Ca4GeS5 (I4) by r2SCAN → spontaneous polarization 13.2 μC/cm², barrier height for polarisation switching, upper bound 11.8 meV per atom, potential-well depth of the polar phase (upper limit) 11.8 meV per atom, upper bound on the theoretical polarization switching field 10.3 MV/cm, energy of the nonpolar reference structure relative to the polar phase 11.8 meV per atom
Mg3MoN4 (Pmn21) by r2SCAN → spontaneous polarization 114 μC/cm², barrier height for polarisation switching, upper bound 85.1 meV per atom, potential-well depth of the polar phase (upper limit) 85.1 meV per atom, upper bound on the theoretical polarization switching field 22.9 MV/cm, energy of the nonpolar reference structure relative to the polar phase 85.1 meV per atom